an NbOI2-type monolayer of NbOBr2, at +1% biaxial strain, relaxed from a polar start by r²SCAN+rVV10 (remark: not checked against measurements) -> 2D stress along the metal-oxygen chain axis (positive if tensile) 1.11 N/m, 2D stress along the halogen-bridged axis (positive if tensile) 0.76 N/m